Calculated properties

SG4 predicts that the (110) surface of Zr4TiZn in P4/mmm (6.5 Å film) has a N(E) within ~0.2 eV of EF of 1.398 states/eV per atom.